Na2HOBr (P21/m) by GGA-PBEsol -> average volume per atom 17 Å^3/atom